{"formula": "SrNiN", "sg": "Cmcm", "xc": "r²SCAN", "density [g/cm³]": 4.82, "energy above competing phases [meV/atom]": 56, "cohesive energy [eV/atom]": 4.34}
{"formula": "Ba2Al2Se5", "sg": "P2_1/c, monoclinic", "xc": "r²SCAN", "density [g/cm³]": 4.47, "energy above competing phases [meV/atom]": 32, "cohesive energy [eV/atom]": 4.35}
{"formula": "NiSe4", "sg": "P2_1, monoclinic", "xc": "r²SCAN+rVV10", "density [g/cm³]": 5.66, "energy above competing phases [meV/atom]": 33, "cohesive energy [eV/atom]": 3.32, "states at Fermi level [per eV per atom]": 0.14}
{"formula": "AuGaHfO3", "sg": "P-1, triclinic", "xc": "r²SCAN", "density [g/cm³]": 9.94, "energy above competing phases [meV/atom]": 71, "cohesive energy [eV/atom]": 5.96, "states at Fermi level [per eV per atom]": 0.07}